r2SCAN+rVV10 gives SiMe4 adsorbed on bare C54-TiSi2(001) (0.64 intact molecules per nm²) (remark: not checked against measurements; the thin slab distorts; the surface is metastable, as it has a lower form) an E<sub>ads</sub> (negative for stable adsorption) of -0.71 eV.

r2SCAN + T-matrix and Boltzmann transport predicts that a Sb-on-Zn substitution in ZnO (zinc oxide) (q = +3, defect density 1×10²⁰ cm⁻³, without phonon-carrier scattering) (remark: this method missed its lab check on dopants that give free carriers; the defect's scattering is probably a little low; the change in the bonds probably reaches beyond the atoms calculated; the longest shear waves are probably too slow) has an average phonon-defect scattering rate at 0.5 THz due to force-constant changes only of 0.53 ns⁻¹ and an average phonon-defect scattering rate at 1 THz due to force-constant changes only of 6.6 ns⁻¹.

optB88-vdW//r2SCAN+rVV10 gives the reaction GeH4 → GeH3* + H* (with the H going to the surface's O, opening one of the surface's Si-O bonds) on methylated a-SiO<sub>2</sub> (SiOCH model) with 2.8 Si-CH<sub>3</sub> and 1.4 OH per nm² (1.45 nm² supercell) (remark: r2SCAN+rVV10 missed its lab check on barriers; a lower path may exist; one patch of a glass that a learned potential made; the slab may have a lower form) a barrier height measured from the adsorbed state of 2.77 eV and a saddle-point energy relative to the isolated reactants of 2.35 eV.

transition-state theory on optB88-vdW//r2SCAN+rVV10 gives the reaction [C2H3O2]* + Mo(NMe2)4 → NMe2* + [C2H3O2]Mo(NMe2)3 (Mo(NMe2)4 = tetrakis(dimethylamido)molybdenum) at a full inhibitor layer of acetic acid (bound by AcOH + NH2* → C2H3O2* + NH3; 4.3 per nm²) on a-Si<sub>3</sub>N<sub>4</sub> surface bearing 4.3 NH<sub>2</sub> groups and 4.3 NH groups per nm² (1.16 nm² slab cell, gas phase at 10 Pa) (remark: not checked against measurements; its edge-sharing tetrahedra may be unusually reactive; one patch of a glass that a learned potential made; the slab has a lower form; with estimated vibrations) a log10 of the site-normalized net reaction rate in s⁻¹ at 150 °C, with competing channels neglected of -21.3, a log10 of the site-normalized net reaction rate in s⁻¹ at 250 °C, with competing channels neglected of -17.8 and a log10 of the site-normalized net reaction rate in s⁻¹ at 350 °C, with competing channels neglected of -15.4.

ωB97M-V//ωB97X-D3(BJ) gives the gas-phase dissociation ZnMe(CF3)⁻ → ZnMe + CF3⁻ (remark: not checked against measurements) a 0 K dissociation energy of 1.60 eV.

HSE06 hybrid DFT gives a Si-on-Hf substitution in monoclinic hafnia [P2<sub>1</sub>/c, No. 14] (spin magnetic moments of 1 and 0 μB in charge states +1 and 0, respectively) (remark: the host also self-traps holes; such energies were too low in their lab check) a vertical photoionisation energy for hole release from charge state +1 of 2.36 eV.

r2SCAN meta-GGA gives an O atom (neighbours Ga at 1.87 Å (which has 4 O), Zn at 1.98 Å (4 O), Zn at 2.03 Å (4 O), Zn at 2.15 Å (4 O); 2.49 Å from the defect) at interstitial H (charge 0; as H on metal; nearest metals Zn at 1.7 Å, Zn at 1.9 Å, Zn at 2.9 Å, Zn at 3.0 Å and Ga at 3.1 Å) in amorphous Ga-Zn oxide (Ga:Zn = 1:2) (remark: a learned potential made the glass; this form is never the stable one in HSE06) a N<sub>s</sub>↑ − N<sub>s</sub>↓ in the atom's PAW sphere of 0.005 electrons and an α minus β p-electron population in the atom's PAW sphere of 0.092 electrons.

r2SCAN on r2SCAN+rVV10 geometries predicts that a C atom (bonded to H and 2 C, and to 2 Mo of the surface; one of 2 alike) of intact adsorbed (2,4-dimethylpentadienyl)(ethylcyclopentadienyl)ruthenium on pristine Mo(110) (0.89 nm⁻² coverage) (remark: partly dissociated, with a bond stretched by over 18%) has a Q<sub>Bader</sub> of C (ground state) of -0.41 e, a final-state Bader charge of C, including the core-hole charge of -1.19 e and an increase in the adsorbate's Bader electron population with the core hole (an overestimate of the charge transfer) of 0.83.

a collision-limit estimate on ωB97M-V//PBE0-D3(BJ) predicts that the gas-phase reaction Mg(OiPr)2 → Mg(OiPr) + OiPr (remark: not checked against measurements) has an upper bound on log10(k∞/s⁻¹) at 200 °C of -25.4, an upper bound on log10(k∞/s⁻¹) at 300 °C of -17.6 and an upper bound on log10(k∞/s⁻¹) at 400 °C of -12.2.

HSE06//r2SCAN+rVV10 predicts that the clean (10-10) surface of AlN following HF adsorption to a coverage of 3.2 molecules/nm² (0.93 nm² surface cell) has a valence band maximum of the slab's upper half relative to vacuum of -7.54 eV and a LUMO level of the upper half of the slab relative to vacuum of -3.03 eV.

optB88-vdW//rev-vdW-DF2 gives the loss of one Cl atom from adsorbed RhCl(PF3)2 to the Rh(111) surface, leaving Rh(PF3)2* and Cl*, at a chlorine precoverage of 2.5 atoms per nm² (1.57 nm² surface supercell) (remark: the same calculation in rev-vdW-DF2 missed its lab check on clean surfaces' barriers) an E<sub>TS</sub> − E(gas-phase reactant) of -3.31 eV and a change in apparent activation energy relative to the clean surface, both measured from the gas phase of 0.02 eV.

optB88-vdW//rev-vdW-DF2 gives SiHN(C(CH3)(NCH(CH3)2))(CH(CH3)2) adsorbed on Co(0001) (remark: the same calculation in rev-vdW-DF2 missed its lab check) a formation energy relative to CH<sub>4</sub>(g), NH<sub>3</sub>(g), SiH<sub>4</sub>(g) and H<sub>2</sub>(g) of 4.39 eV.

HSE06 (relaxed in HSE06) predicts that interstitial hydrogen in amorphous Ga<sub>2</sub>O<sub>3</sub> (E<sub>F</sub> = E<sub>CBM</sub>, μ = ½E(H<sub>2</sub>)) (remark: a learned potential made the glass; not checked against measurements) has a sample-to-sample standard deviation of the lowest-energy-site formation energy, charge state +1 of 0.15 eV and a σ(E<sub>f</sub>) across samples (lowest-energy site, q = -1, only the hydride for q = -1) of 0.25 eV.

r2SCAN+rVV10//rev-vdW-DF2 predicts that the reaction dmap* + NH3* → Hdmap* + NH2* on Ni(111) (Hdmap: 1-dimethylamino-2-propanol, dmap: 1-dimethylamino-2-propoxide) (remark: the same calculation in rev-vdW-DF2 missed its lab check) has an activation energy relative to the separately adsorbed reactants of 1.34 eV.

RPBE + defect scattering theory gives Al vacancy in Al3Ir [P63/mmc] (the 2b Al site) (remark: not checked against measurements; the lattice has imaginary phonons in one or more functionals; may not be converged with the cell's size) a direction-averaged residual resistivity per atomic percent in the dilute limit of 15.9 μΩ cm per at.%.

ωB97M-V//PBE0-D3(BJ) gives the gas-phase reaction MoOBr3 + NH3 → MoOBr2(NH2) + HBr (remark: not checked against measurements) a reaction enthalpy at 298 K of 38.8 kJ mol⁻¹, a Gibbs free energy of reaction at 298 K and 1 bar of 41 kJ mol⁻¹, a Gibbs free energy of reaction at 500 K and 1 bar of 40 kJ mol⁻¹ and a Gibbs free energy of reaction at 700 K and 1 bar of 39 kJ mol⁻¹.

r2SCAN meta-GGA gives GaN (wurtzite), Zn content 8.33% and Si content 8.33% of cation sites ((0001)-oriented film at 0% biaxial strain, single Ga<sub>40</sub>Zn<sub>4</sub>Si<sub>4</sub>N<sub>48</sub> special quasirandom structure) (remark: the same calculation in r2SCAN+rVV10 missed its lab check) an ε∞ (E ⊥ c) of 5.34 and an optical dielectric constant along the c-axis of 5.53.

r2SCAN+rVV10 predicts that the reaction O-[C4H12NSi]* + Mo(NMe2)4 → O-Mo(NMe2)3* + [C4H12NSi]NMe2 (Mo(NMe2)4 = tetrakis(dimethylamido)molybdenum) at a full inhibitor layer of bis(dimethylamino)dimethylsilane (bound by SiMe2(NMe2)2 + H* → SiC4H12N* + C2H7N; 1.8 per nm²), less one molecule per cell, on amorphous Al2O3 with 7.2 OH per nm² (1.11 nm² cell) (remark: not checked against measurements; from a constrained structure, not a true saddle; its electronic state is in doubt; one patch of a glass that a learned potential made; the slab has a lower form; the true top may be higher) has a barrier height measured from the adsorbed state of 2.50 eV.

r2SCAN with HSE06 band edges + a hydrogenic model with r2SCAN's band mass predicts that Cu in an interstitial position in hexagonal molybdenum disilicide (remark: an unsure finite-size correction; a lower state may be missing; less sure for a partly filled d or f shell; this method missed its lab check) has an ε(0/+) − E<sub>v</sub> of 0.54 eV and an E<sub>c</sub> − ε(0/+) of 0.00 eV.

LC-ωPBE-D3(BJ)/SMD//B3LYP-D4 with no outer waters and a literature proton hydration energy predicts that [Au(OH)<sub>3</sub>(H<sub>2</sub>O)] = [Au(OH)<sub>4</sub>]⁻ + H⁺ in aqueous solution (remark: the same calculation in ωB97M-V/SMD missed its lab check; the method's mean absolute error on like measurements is 4.1 log units) has an acid dissociation exponent at 25 °C of 3.9.

ωB97X-D3(BJ) predicts that the gas-phase silylation TS for Ga(C<sub>2</sub>H<sub>5</sub>)<sub>3</sub> + Si<sub>2</sub>H<sub>6</sub> → Ga(C<sub>2</sub>H<sub>5</sub>)<sub>2</sub>(SiH<sub>3</sub>) + SiH<sub>3</sub>CH<sub>2</sub>CH<sub>3</sub> (via the spin-singlet route) has an incipient Si–C bond distance of 2.31 Å and a Mayer bond index for the forming Si-C bond of 0.43.

r2SCAN + defect scattering theory gives off-center C_Si in Rh<sub>2</sub>Si [Pnma, No. 62] (remark: not checked against measurements) a direction-averaged residual resistivity per atomic percent in the dilute limit of 37.7 μΩ cm per at.%, a residual resistivity increase per at.% of defects along [100], dilute limit of 41.6 μΩ cm per at.%, a dilute-limit defect resistivity per at.% for current along b of 41.7 μΩ cm per at.% and a Δρ<sub>0</sub>,c per at.% in the dilute limit of 29.9 μΩ cm per at.%.

HSE06 on r2SCAN geometries gives an O atom (bonded to 1 In and 4 Zn; to 1 In and 3 Zn without the defect; 3.99 Å from the defect) at interstitial H (charge -1; as H on metal; nearest metals Zn at 1.6 Å, Zn at 1.9 Å, Zn at 2.4 Å, Zn at 2.4 Å and Zn at 2.9 Å) in a-InZnO (In:Zn = 1:5) (remark: such values missed their lab check; a learned potential made the glass; usually not the lowest form at this charge) a ¹⁷O quadrupole coupling C_Q (eQV_zz/h) of 2.23 MHz.

HSE06-D3(BJ)//r2SCAN+rVV10 predicts that the etch step (*Si)2(*SiCl)SnCl + Cl2(g) → (*Si)(*SiCl)SnCl2 + *SiCl (Cl2 breaking the Sn-Si back bond; Sn in place of the reacting Si atom) on Si(100)-(2×1):Cl with one Cl per dimer atom (1.18 nm² surface cell) (remark: its k-points omit Γ, so the gap may be too wide) has a calculated pre-reaction bandgap of the thin slab with surface states of 1.92 eV, an E<sub>HOMO</sub> (slab, before reaction, vs. vacuum) of -6.58 eV, a LUMO level of the slab before the etch step (E<sub>vac</sub> = 0) of -4.66 eV and a calculated band gap of the thin slab with adsorbed products, including surface states of 2.00 eV.

r2SCAN meta-GGA predicts that near-interfacial Si-site C in the SiO<sub>2</sub>/4H-SiC(1-100) system (in 4H-SiC, 2.8 Å from interface 1, site coordinated by 4 C) (remark: one site in one model; one charge is only metastable; the same calculation in HSE06 missed its lab check) has a 0/-1 trap level above the valence band edge of 4H-SiC of 2.91 eV.

scalar-relativistic LDA predicts that the He + In system (two neutral atoms in free space) (lowest state found, referenced to the free atoms) (remark: not checked against measurements) has an E<sub>int</sub> at R = 0.3 Å of 861.2 eV, an E<sub>int</sub> at R = 0.35 Å of 593.5 eV, an E<sub>int</sub> at R = 0.4 Å of 418.7 eV, an E<sub>int</sub> at R = 0.45 Å of 302.9 eV, an E<sub>int</sub> at R = 0.5 Å of 224.6 eV and an E<sub>int</sub> at R = 0.6 Å of 131.8 eV.

harmonic transition-state theory on rev-vdW-DF2 predicts that the conversion of adsorbed Co(tmeda)Cl<sub>2</sub> and adsorbed AlH(CH<sub>3</sub>)<sub>2</sub> to adsorbed Co(tmeda)Cl and adsorbed AlH(CH<sub>3</sub>)<sub>2</sub>Cl on the Al/Co termination of CoAl(110) (tmeda: tetramethylethylenediamine) (remark: this method missed its lab check on barriers; only an estimate, as no saddle converged; further bonds break past the saddle) has a log10(k<sub>f</sub>/s⁻¹) at 200 °C, per site at unit coverages of 8.0, a log10(k<sub>f</sub>/s⁻¹) at 300 °C, per site at unit coverages of 8.5, a log10(k<sub>f</sub>/s⁻¹) at 400 °C, per site at unit coverages of 8.8 and a log10 of the reverse reaction rate per site in s⁻¹ at unit coverages and 300 °C of 5.4.

r2SCAN meta-GGA gives calcium-doped tetragonal ZrO<sub>2</sub> (space group P42/nmc) with Ca on 3.12% of its cation sites and compensating vacancies on 1.56% of its O sites (epitaxially strained to the (111) plane of the polar phase at -2% biaxial strain, in its own lowest-energy orientation, single Zr<sub>31</sub>CaO<sub>63</sub> SQS) (remark: not checked against measurements) a shortest cell edge in the pseudocubic setting of 5.096 Å, an intermediate pseudocubic lattice constant of 5.097 Å and a largest of the three pseudocubic cell lengths of 5.230 Å.

DFT-LDA predicts that antipolar orthorhombic (Pbca) HfO<sub>2</sub> doped with 6.25 cat.% Ti (epitaxially strained to the (111) plane of the polar phase at +1% biaxial strain, in its own lowest-energy orientation, single Hf<sub>30</sub>Ti<sub>2</sub>O<sub>64</sub> SQS) (remark: not checked against measurements) has a calculated electronic band gap (counting any defect levels) of 3.00 eV.

ωB97M-V/SMD//B3LYP-D4 with no outer waters predicts that the anation of [In(H<sub>2</sub>O)<sub>6</sub>]³⁺ by H<sub>2</sub>PO<sub>2</sub>⁻ in aqueous medium to yield [In(H<sub>2</sub>PO<sub>2</sub>)(H<sub>2</sub>O)<sub>5</sub>]²⁺ and H<sub>2</sub>O (ligand, in any protonation state: hypophosphite) (remark: this method missed its lab check; the method's mean absolute error on like measurements is 8.1 log units) has a log10 of the stability constant at 25 °C of 11.3 and a Δ<sub>r</sub>G° at 25 °C of -64.4 kJ mol⁻¹.

optB86b-vdW on r2SCAN geometries gives vacancy-assisted Na migration in WSi<sub>2</sub> (tungsten disilicide) [I4/mmm, No. 139] (substitutional on the Si site, paired with a Si vacancy, chemical potentials limited by the elemental phases or spontaneous vacancy formation, competing compounds neglected) (remark: the same calculation in r2SCAN missed its lab check; may not be converged with the cell's size; diffusion in real samples may be far faster) a Q with thermal equilibrium vacancies (W-rich limit) of 2.40 eV and a Q with thermal equilibrium vacancies (Si-rich limit) of 2.86 eV.

ωB97M-V//PBE0-D3(BJ) predicts that the gas-phase reaction SnH3(OMe) → SnH2 + MeOH (remark: not checked against measurements) has a reaction enthalpy at 298 K of 91.1 kJ mol⁻¹, a Gibbs free energy of reaction at 298 K and 1 bar of 48 kJ mol⁻¹, a Gibbs free energy of reaction at 500 K and 1 bar of 18 kJ mol⁻¹ and a Gibbs free energy of reaction at 700 K and 1 bar of -11 kJ mol⁻¹.